BH3 on Rh(211) with 1.7 hfac nm⁻² preadsorbed, 1.78 nm² cell, hfac: hexafluoroacetylacetonate by rev-vdW-DF2 (remark: the layer has a lower arrangement that the search missed; the search may have missed a lower arrangement of the layer) -> net Bader charge on the adsorbate -0.04 e, work function change on adsorption -0.02 eV, highest harmonic wavenumber of the adsorbate 1870 cm-1
CH3 adsorbed on Mo(110) with an O precoverage of 8.0 nm⁻², simulation cell of 1.12 nm² in the surface plane by rev-vdW-DF2 -> net Bader charge on the adsorbate -0.38 e, work function change on adsorption -0.22 eV, highest harmonic wavenumber of the adsorbate 2974 cm-1
SiH2I2 on the Si-terminated IrSi(011) surface (axes b < a < c) with a precoverage of 7.6 Si per nm², simulation cell of 1.57 nm² in the surface plane by rev-vdW-DF2 -> net Bader charge on the adsorbate 0.01 e, work function change on adsorption -0.23 eV, highest harmonic wavenumber of the adsorbate 2196 cm-1
Ru(dmbd)(CO)3 adsorbed on Ru(10-15) precovered with 1.2 dmbd per nm², 1.69 nm² cell, dmbd: 2,3-dimethylbutadiene by rev-vdW-DF2 (remark: an adsorbed state may be short-lived) -> net Bader charge on the adsorbate -1.61 e, work function change on adsorption 0.12 eV, highest harmonic wavenumber of the adsorbate 3093 cm-1
IrCl(CO)3 adsorbed on Ir(111) precovered with 15.5 Zn per nm², 1.03 nm² cell by rev-vdW-DF2 (remark: it may split as it lands) -> net Bader charge on the adsorbate -0.55 e, work function change on adsorption 0.07 eV, highest harmonic wavenumber of the adsorbate 2033 cm-1